First-principles data

crystal & space group & theory & bulk modulus [GPa] \\
\hline
Ge(SeO3)2 & Pa-3 & r2SCAN meta-GGA & 63 \\
TiCu$_4$Te$_4$ & I-42m, #121 & r2SCAN meta-GGA & 57 \\
Sc$_5$SeS$_4$ & R-3m, #166 & r2SCAN meta-GGA & 102 \\
Sn$_5$Zn$_2$Hg$_3$Cu$_{10}$S$_{20}$ & C2, #5 & r2SCAN meta-GGA & 74 \\
CrLa$_2$C$_2$ & P4$_2$/mnm, #136 & r2SCAN meta-GGA & 98 \\
La3Ni2Ga2 & Pbcm & r2SCAN meta-GGA & 66 \\
C$_{12}$H$_{14}$CoN$_4$O$_6$ & P-1, #2 & r2SCAN+rVV10 & 18 \\
Mo$_6$BaTe$_3$S$_3$ & P-6, #174 & r2SCAN+rVV10 & 47 \\